Task: estimate the MACE-MPA-0 (machine-learned potential) result for a (11-20) slab of Ca4Ag2ZnGa in R-3m, no. 166 (film thickness 5.1 Å).
Answer: surface energy 0.5 J/m²

Task: estimate the GW (G₀W₀@r²SCAN) result for ordered Hf0.5ZrTi0.5S3O in C2, no. 5.
Answer: calculated band gap 1.9 eV

Q: What does r²SCAN+D3(BJ) give for Se_W^{0} (next to 3 S and 3 Se) in ordered WS0.5SeTe0.5 in P3m1, no. 156 (simulation box of 24 atoms)?
A: The calculated widest gap near the Fermi level is 0.386 eV.

Task: estimate the TM result for Cs2SnBrClI2 in C2/m, no. 12 (remark: doubtful: it includes the strain energy of another functional's geometry).
Answer: energy of mixing from Cs2SnCl2I2 and Cs2SnBr2I2 in the I4/mmm structure 2.288 meV/atom

Q: What does BLYP give for Ca substituting for Ba in Ba3Nb4O12 in Im-3m (1 in 6) (remark: doubtful)?
A: The density of states within about 0.4 eV of the Fermi level is 0.176 states/eV per atom.

Task: estimate the vdW-DF result for a (10-11) slab of Ir2PdSn4 in R-3m, no. 166 (film thickness 10.8 Å).
Answer: density of states within about 0.2 eV of the Fermi level 0.578 states/eV per atom

Q: What does HISS give for Sn_Ca^{0} in CaLaInSn in F-43m, no. 216 (simulation box of 32 atoms)?
A: The density of states within about 0.4 eV of the Fermi level is 0.488 states/eV per atom.

Q: What does GGA-PBEsol give for MoW2Al3O12 in C2/m, no. 12 (remark: doubtful: the cells may differ in a second way, such as a distortion that only some of them made, so their differences needn't come from the stated change)?
A: The density of states within about 0.4 eV of the Fermi level is 0.188 states/eV per atom.

Task: estimate the r²SCAN result for a (11-20) slab of MgCdZnSe3 in P3m1, no. 156 (film thickness 10.4 Å).
Answer: ionization potential 6.0 eV

Q: What does optB88-vdW give for RhPdBi4 in P4/mmm, no. 123?
A: The volume is 28 Å³ per atom.

Task: estimate the vdW-DF-C09 result for S_Sn^{0} in Sn2HgS3 in I4/mmm, no. 139 (simulation box of 30 atoms).
Answer: density of states within about 0.4 eV of the Fermi level 0.327 states/eV per atom

Task: estimate the GGA-PBEsol result for the (110) surface of ScCoCuIn in F-43m (8.8 Å film).
Answer: surface energy 1.4 J/m²

Q: What does mTASK give for Zr2Pd4ZnAl in P-3m1, no. 164?
A: The density of states within about 0.4 eV of the Fermi level is 0.499 states/eV per atom.

Task: estimate the mBEEF result for V_Y^{0} (next to 3 As, 2 P and 1 S) in Y8As4P3S in R-3m, no. 166 (simulation box of 32 atoms).
Answer: density of states within about 0.4 eV of the Fermi level 0.195 states/eV per atom

Q: What does DD-r²SCANH give for Ge2N2O in Cmc2_1, no. 36?
A: The calculated widest gap near the Fermi level is 5.571 eV and the calculated gap between filled and empty levels is 5.571 eV.

Task: estimate the DFT-LDA result for Ga_Si (site 2 of 2) in ordered Sn1.5Si1.5N4 in C2, no. 5 (1 out of 6) (remark: doubtful: it includes the strain energy of another functional's geometry).
Answer: substitution energy 2.4 eV

Q: What does PET-OMat-S (machine-learned potential) give for a (10-10) slab of YPtSn in P-62m, no. 189 (film thickness 6.4 Å)?
A: The surface energy is 1.1 J/m².

Task: estimate the MGGAC result for a (110) slab of MoPd8 in I4/mmm, no. 139 (film thickness 17.4 Å).
Answer: work function 4.8 eV

Q: What does r²SCAN give for a neutral Sc vacancy (site 1 of 2) in Sc4InAlN6 in P2/m (24-atom cell, from the pure elements)?
A: The formation energy is 9.6 eV.

Q: What does PET-MAD-S 1.6 (machine-learned potential) give for K3Na3As2PH3 in R3, no. 146?
A: The volume is 24 Å³ per atom.

Q: What does GGA-PBEsol give for YAu2Ga2 in I4/mmm, no. 139?
A: The volume is 19 Å³ per atom.

Task: estimate the MS-B86bl result for a (010) film of Ta5Ru (about 14 Å thick ({110} on the underlying cubic axes)).
Answer: work function 4.6 eV

Task: estimate the HSE result for ordered In0.75Ga0.25P0.75Sb0.25 in Amm2, no. 38.
Answer: mean electron effective mass 0.08 electron masses

Task: estimate the vdW-DF-cx result for a (001) film of SrMgZn (about 8 Å thick (on the ordered crystal's own axes), with Ba for the outermost Sr).
Answer: calculated band gap 0.0 eV

Q: What does r²SCAN give for V_Se^{0} (next to 1 Cd and 3 Hg) in Cd5HgS3Se3 in P3m1, no. 156 (simulation box of 48 atoms)?
A: The calculated widest gap near the Fermi level is 0.604 eV and the calculated gap between filled and empty levels is 0.604 eV.

Task: estimate the r²SCAN result for Pd3Sb2S2 in I2_13, no. 199.
Answer: density of states within about 0.4 eV of the Fermi level 0.268 states/eV per atom

Q: What does HSE give for ZrGeO4 in P4/nbm, no. 125?
A: The shear modulus (Hill average) is 89.81 GPa, the Young's modulus (Hill average) is 239.9 GPa, the Poisson's ratio (Hill average) is 0.335, the longitudinal speed of sound in a polycrystal is 7.675 km/s, the transverse speed of sound in a polycrystal is 3.819 km/s and the elastic Debye temperature is 587.5 K.

Task: estimate the HSE result for Sb_Te (site 5 of 5) in Be3Zn3SeTe5 in P3m1, no. 156 (1 out of 15).
Answer: calculated widest gap near the Fermi level 1.403 eV and calculated gap between filled and empty levels 0.000 eV

Task: estimate the r²SCAN result for a (11-20) slab of PdNi (ca. 8 Å thick).
Answer: density of states within about 0.2 eV of the Fermi level 0.873 states/eV per atom, spin polarisation near the Fermi level -57.09 % and largest spin moment on one atom 1.136 μB

Q: What does HSE give for Se_As (site 3 of 4) in ordered Ga0.75Al0.25As0.875Sb0.125 in Pmm2, no. 25 (1 out of 14) (remark: doubtful: it includes the strain energy of another functional's geometry)?
A: The substitution energy is 0.8 eV.

Q: What does HSE give for a (001) slab of PtS2 in Fd-3m, no. 227 (film thickness 7.5 Å)?
A: The ionization potential is 6.0 eV.

Task: estimate the GGA-PBEsol result for Cd2GeSe4 in I-42m, no. 121 (remark: doubtful).
Answer: hole mass (harmonic mean over directions) 0.301 m_e